Simulation summary

| Formula | Symmetry | System | Functional | Remark | Electronic density of states near the Fermi level (within about 0.2 eV) [states/eV per atom] |
|---|---|---|---|---|---|
| (100)-oriented tetragonal V8Au surface | #139 | 13.3-Å-thick slab | PBEsol | doubtful: a missing or small moment may come from starting with too little spin, or none | 1.256 |
| (110)-oriented tetragonal Zr3Mn2Au surface | #123 | 4.5-Å-thick slab | PBEsol | doubtful | 0.964 |